Task: estimate the HSE06 result for a Si substitutional on N (site 2 of 2) in N6ScY5 in C2/m, No. 12 (on 1 of 24 sublattice sites).
Answer: theoretical widest DOS gap near the Fermi level EF 0.332 eV, theoretical energy gap between occupied and unoccupied states 0.332 eV, M_tot per cell 1 Bohr magnetons and highest spin magnetic moment among all atomic sites 0.355 Bohr magnetons